First-principles data

(0001) quartz-type GeO2 surface, 9.5-Å-thick slab
functional: PBE+D3(BJ)
EA: 5.35 eV

beta-GaSe [P63/mmc], 2D slab, 2L
functional: r2SCAN+D4
EA: 3.74 eV
experiment: GaSe (phase not stated): electron affinity 3.35 eV